We ran r²SCAN on ZnO(000-1) covered by Mg2Cu and found that its interface energy is -3.54 J/m².